{"formula": "bare Ru(0001)", "case": "RuO4 adsorbed on a full inhibitor layer of 1-octanethiol (bound by OctSH → C8H17S* + ½ H2; 5.7 per nm²), 1.57 nm² cell", "xc": "r2SCAN+rVV10", "remark": "it binds more strongly between the inhibitors; the adsorbed precursor is ionized, so this holds only at about one per cell", "shortest distance from the molecule's Ru to an inhibitor's H [Å]": 3.01, "height of the precursor's Ru above the undisturbed layer's top heavy atom [Å]": 1.9, "net Bader charge of the adsorbed molecule [e]": -0.42}
{"formula": "bare copper(111)", "case": "RuO4 adsorbed on a full inhibitor layer of octylphosphonic acid (bound by OctPO3H2 → PC8H18O3* + ½ H2; 5.4 per nm²), less one molecule per cell,, 1.48 nm² periodic slab model", "xc": "r2SCAN+rVV10", "remark": "it binds more strongly between the inhibitors; the reference layer relaxed to a lower form", "shortest distance from the molecule's Ru to an inhibitor's H [Å]": 3.10, "height of the precursor's Ru above the undisturbed layer's top heavy atom [Å]": 1.6, "net Bader charge of the adsorbed molecule [e]": -0.30}